Simulation summary

[rigid-ion Morse (force field)] TiSi2O6 [C2]: ΔE_mix vs. P3221 SiO2 and P3221 TiO2 = 15.05 meV/atom